First-principles data

crystal	system	theory	remark	Bader atomic charge Q of the attacked germanium centre [e]	leaving Se Bader charge [e]	atoms-in-molecules (AIM) net charge of the molecule's attacking hydrogen [e]	transferred-H Bader charge [e]
a-GeSe	reaction Ge-Se + H2 → Ge-H + H-Se of one molecule with one Ge-Se bond, at one 2.38 Å bond picked as typical, with the attacked Ge bonded to 2 Se and 2 Ge, and the leaving Se to 2 Ge at an angle of 105° to the bond, with the molecule beside it, before it reacts	r²SCAN+rVV10	a learned potential made the glass	0.47	-0.56	-0.03	-0.04